WPt (P4/mmm) (-4.5% uniaxial strain along [110], other dimensions held) was studied in GGA-PBE, where its mean distance to the nearest neighbour equals 2.677 Å, its shortest distance from Pt to its first shell of neighbours equals 2.677 Å and its longest distance from Pt to its first shell of neighbours equals 2.839 Å.

Within GGA-PBE, CdMnS2 (C2/m) (+3% biaxial strain in (001), no Poisson relaxation) is found to have a mean distance to the nearest neighbour of 2.692 Å, a shortest distance from Cd to its first shell of neighbours of 2.804 Å and a longest distance from Cd to its first shell of neighbours of 2.805 Å.

Fe3Co2Ni (Cmmm) (on the lattice of Fe3Co2Pd) was studied in GGA-PBE, where its mean distance to the nearest neighbour equals 2.518 Å and its mean distance from the Ni site to its 14 nearest neighbours equals 2.696 Å.

Within GGA-PBE, AlIn3O6 (R3) ([0001] axis strained by -2.4%, remaining dimensions unchanged) is found to have a mean distance to the nearest neighbour of 2.003 Å, a shortest distance from Al to its first shell of neighbours of 1.925 Å and a longest distance from Al to its first shell of neighbours of 1.989 Å.

Within GGA-PBEsol, Ge3Sn (Fm-3m) (on the lattice of Ni3Sn) is found to have a mean distance to the nearest neighbour of 2.531 Å and a mean distance from the Ge site to its 8 nearest neighbours of 2.531 Å.

Within GGA-PBE, Al3C4Zr2 (P63/mmc) (+2% biaxial strain in (11-20), no Poisson relaxation) is found to have a mean distance to the nearest neighbour of 2.142 Å, a shortest distance from Zr to its first shell of neighbours of 2.355 Å and a longest distance from Zr to its first shell of neighbours of 2.546 Å.

HgLa4Se8Zn (I-4) (+2% biaxial strain in (001), no Poisson relaxation) was studied in GGA-PBE, where its mean distance to the nearest neighbour equals 2.759 Å, its shortest distance from Hg to its first shell of neighbours equals 2.742 Å and its longest distance from Hg to its first shell of neighbours equals 2.742 Å.

BaGe2O6Pb (P4/mmm) (at the lattice parameters of BaPbHf2O6) was studied in GGA-PBEsol, where its mean distance to the nearest neighbour equals 2.222 Å and its mean distance from the Ge site to its 6 nearest neighbours equals 2.067 Å.

3R-NbS2 ([0001], [11-20] shear strain component = +0.75%) was studied in PBE+D3(BJ), where its mean distance to the nearest neighbour equals 2.464 Å, its shortest distance from Nb to its first shell of neighbours equals 2.462 Å and its longest distance from Nb to its first shell of neighbours equals 2.469 Å.

Within GGA-PBEsol, Co2Pd (I4/mcm) (at the lattice parameters of Co2Cu) is found to have a mean distance to the nearest neighbour of 2.156 Å and a mean distance from the Pd site to its 10 nearest neighbours of 2.388 Å.

Cl6Cs2GaLi (P4/mmm) (at the lattice parameters of Cs2LiGaBr6) was studied in GGA-PBEsol, where its mean distance to the nearest neighbour equals 2.707 Å and its mean distance from the Cl site to its first shell of neighbours equals 2.572 Å.

hexagonal BN ([11-20] axis strained by +1.6%, remaining dimensions unchanged) was studied in rev-vdW-DF2, where its mean distance to the nearest neighbour equals 1.453 Å, its shortest distance from B to its first shell of neighbours equals 1.453 Å and its longest distance from B to its first shell of neighbours equals 1.464 Å.

wurtzite CdS (P63mc) (+2.4% biaxial strain in (0001), no Poisson relaxation) was studied in GGA-PBEsol, where its mean distance to the nearest neighbour equals 2.564 Å, its shortest distance from Cd to its first shell of neighbours equals 2.564 Å and its longest distance from Cd to its first shell of neighbours equals 2.568 Å.

InNbO4 (P2/c) (+3.6% shear strain between [001] and [010]) was studied in GGA-PBE, where its mean distance to the nearest neighbour equals 1.965 Å, its shortest distance from O to its first shell of neighbours equals 1.894 Å and its longest distance from O to its first shell of neighbours equals 2.204 Å.

Ge3Si (R3m) (-3% biaxial strain in (10-10), no Poisson relaxation) was studied in GGA-PBE, where its mean distance to the nearest neighbour equals 2.392 Å, its shortest distance from Ge to its first shell of neighbours equals 2.374 Å and its longest distance from Ge to its first shell of neighbours equals 2.442 Å.

Within r²SCAN, NbP2Ta (Pmm2) (-1.5% biaxial strain in (010), no Poisson relaxation) is found to have a mean distance to the nearest neighbour of 2.505 Å, a shortest distance from Nb to its first shell of neighbours of 2.505 Å and a longest distance from Nb to its first shell of neighbours of 2.516 Å.

A sheet of WMoO6 (-2% biaxial strain in its plane) was studied in r²SCAN, where its mean distance to the nearest neighbour equals 1.773 Å, its height between the outermost atoms equals 6.496 Å, its shortest distance from Mo to its first shell of neighbours equals 1.669 Å and its longest distance from Mo to its first shell of neighbours equals 2.022 Å.

Within GGA-PBE, LaNbO8Si2 (I-4m2) (+2.25% biaxial strain in (001), no Poisson relaxation) is found to have a mean distance to the nearest neighbour of 1.770 Å, a shortest distance from La to its first shell of neighbours of 2.413 Å and a longest distance from La to its first shell of neighbours of 2.468 Å.

Within GGA-PBEsol, AlO3Y (R-3c) (+1% biaxial strain in (0001), no Poisson relaxation) is found to have a mean distance to the nearest neighbour of 1.971 Å, a shortest distance from Al to its first shell of neighbours of 1.903 Å and a longest distance from Al to its first shell of neighbours of 1.903 Å.

Within r²SCAN, a two-dimensional crystal of ReSe4V is found to have a mean distance to the nearest neighbour of 2.476 Å, a height between the outermost atoms of 3.226 Å, a lattice constant a of 3.270 Å, a lattice constant b of 5.695 Å and a mean distance from the Se site to its 3 nearest neighbours of 2.487 Å.

Within GGA-PBE, CoMnP (P-62m) (+2.4% biaxial strain in (0001), no Poisson relaxation) is found to have a mean distance to the nearest neighbour of 2.320 Å, a shortest distance from Mn to its first shell of neighbours of 2.426 Å and a longest distance from Mn to its first shell of neighbours of 2.735 Å.

Within GGA-PBEsol, Al6N5P (P3m1) (+2% biaxial strain in the (0001) plane, other dimensions held) is found to have a mean distance to the nearest neighbour of 1.947 Å, a shortest distance from Al to its first shell of neighbours of 1.916 Å and a longest distance from Al to its first shell of neighbours of 1.963 Å.

Within GGA-PBE, half-Heusler BiDyPt (-2.25% biaxial strain in (001), no Poisson relaxation) is found to have a mean distance to the nearest neighbour of 2.892 Å, a shortest distance from Dy to its first shell of neighbours of 2.892 Å and a longest distance from Dy to its first shell of neighbours of 2.892 Å.

AuCu2Ni6Sn3 (Immm) (+2% biaxial strain in (100), no Poisson relaxation) was studied in GGA-PBEsol, where its mean distance to the nearest neighbour equals 2.582 Å, its shortest distance from Cu to its first shell of neighbours equals 2.589 Å and its longest distance from Cu to its first shell of neighbours equals 2.883 Å.

Within GGA-PBE, PdPtSi2 (P21/m) (on the lattice of PdNiSi2) is found to have a mean distance to the nearest neighbour of 2.394 Å and a mean distance from the Pt site to its 10 nearest neighbours of 2.600 Å.

Within GGA-PBEsol, AgInPI (R3m) (on the lattice of NaInPI) is found to have a mean distance to the nearest neighbour of 2.812 Å.

Within GGA-PBEsol, AsNY2 (P3m1) (at the lattice parameters of La2NAs) is found to have a mean distance to the nearest neighbour of 2.491 Å and a mean distance from the Y site to its first shell of neighbours of 2.476 Å.

GaInO5Sn (P2/m) (-4.5% biaxial strain in (001), no Poisson relaxation) was studied in GGA-PBE, where its mean distance to the nearest neighbour equals 1.926 Å, its shortest distance from Sn to its first shell of neighbours equals 1.968 Å and its longest distance from Sn to its first shell of neighbours equals 2.108 Å.

Within r2SCAN+D3(BJ), SnPtS4 (P2/m) (on the lattice of TiPtS4) is found to have a mean distance to the nearest neighbour of 2.387 Å and a mean distance from the Sn site to its 6 nearest neighbours of 2.497 Å.

Within r²SCAN, gamma-HMnO2 (P21/c) ([100], [010] shear strain component = +0.75%) is found to have a mean distance to the nearest neighbour of 1.372 Å, a shortest distance from O to its first shell of neighbours of 1.015 Å and a longest distance from O to its first shell of neighbours of 1.573 Å.

Within GGA-PBEsol, a sheet of As (+3% uniaxial strain in its plane, at right angles to a shortest lattice vector, other dimensions held) is found to have a mean distance to the nearest neighbour of 2.458 Å, a height between the outermost atoms of 2.391 Å, a shortest distance from As to its first shell of neighbours of 2.458 Å and a longest distance from As to its first shell of neighbours of 2.510 Å.

Within GGA-PBEsol, β-N4Si3 (+2.4% biaxial strain in (0001), no Poisson relaxation) is found to have a mean distance to the nearest neighbour of 1.760 Å, a shortest distance from Si to its first shell of neighbours of 1.759 Å and a longest distance from Si to its first shell of neighbours of 1.774 Å.